Computed values

With PBEsol, we obtain for InAl4Sb5 (R3m) (remark: without LO-TO splitting) a highest Γ-point phonon frequency of 323 cm-1.